Simulation summary

Task: estimate the PBEsol result for Sc3SbIn2F14 (Imm2) (at 20 GPa).
Answer: cell volume per atom 12.5 Å^3/atom

Q: What does LDA give for PdIn2Br4Cl2 (I4/mmm, tetragonal) (-1% strain applied along the [001] axis)?
A: The strain energy is 0.156 meV/atom and the applied uniaxial stress (σ > 0 for tension) is -0.065 GPa.

Q: What does r2SCAN+D3(BJ) give for BiSb3As4Te4 (Cm, monoclinic)?
A: The mass per unit volume is 6.284 g/cc, the mean NN distance is 2.673 Å, the lattice constant a is 21.51 Å, the cell parameter along the b axis is 5.856 Å, the cell length c is 6.014 Å and the lattice angle β of the conventional cell is 105.0 deg.

Task: estimate the LAK result for B19 MoRh (Pmma) (+2.4% uniaxial strain along [100], other dimensions held).
Answer: average DOS within approximately ±0.2 eV of the Fermi level 0.786 states/eV per atom and average Fermi velocity 5.275 10⁵ m/s